Computed values

[DFT (LDA)] MnFeCo [Cmmm], 1 + 1 superlattice: net spin moment = 1.75 Bohr magnetons per atom
[DFT-PBEsol] Fe₂Pd₃Au [Cmmm]: theoretical band gap Eg = 0.00 eV
[PBEsol+DMFT] Co₃Pt [Pmmn]: theoretical band gap Eg = 0.00 eV
[DFT (r2SCAN)] MgHgCd₂Se₄ [P222₁], 2 + 2 superlattice: electron band mass = 0.10 m0
[EV93] Zn2In2As2SeS [Pm], 1 + 1 superlattice: harmonic mean of the directional hole effective masses = 0.173 m0
[hybrid DFT (HSE06)] IrCd4 [Ccce]: average DOS within approximately ±0.4 eV of the Fermi level = 0.356 states/eV per atom
[HISS] TiV3 [P4/nmm] (remark: doubtful: it relaxed to a cell whose proportions differ from the given one's by over 8%): cell volume per atom = 14.2 A^3/atom
[hybrid DFT (HSE06)] scandium nitride (ScN) [P4₂/mnm]: ρ_calc = 3.301 g cm⁻³, average nearest-neighbour interatomic distance = 2.092 angstrom, lattice constant a = 5.766 angstrom, c-axis lattice parameter = 3.569 angstrom, average distance d_avg from Sc to the 4 nearest atoms = 2.102 angstrom; vs experimental value: ScN (cubic, Fm-3m): density 4.21 g/cm³ (theoretical (fully dense) density)
[HISS] LaYCd₆ [P4/mmm], 3 + 3 superlattice: theoretical band gap Eg = 0.00 eV
[DFT-PBEsol] HfSSe, 2D sheet, two layers, parallel, Se over S (remark: doubtful): CBM depth below vacuum = 5.20 eV
[PET-OMAD-S+D3(BJ) (machine-learned potential)] ordered InSe₀.₅S₀.₅, 2D sheet, two layers, parallel, S over a hollow: bilayer binding energy = 0.464 J/m^2
[DFT (LDA)] NaCuMnTe₂ [P3m1] (remark: doubtful: it includes the strain energy of another functional's geometry): E_f = -0.11 eV per atom
[DFT (r2SCAN)] Nb₂SiB [P6₃/mmc]: E_f = -0.59 eV per atom
[DFT (r2SCAN)] CsPbAs [R3m]: cell volume per atom = 38.2 A^3/atom
[DFT-PBEsol] NaBC [P6₃/mmc] (remark: doubtful): harmonic mean of the directional hole effective masses = 0.557 m0
[hybrid DFT (HSE06)] SrSbO₂Br [P2₁/m]: harmonic mean of the directional hole effective masses = 1.014 m0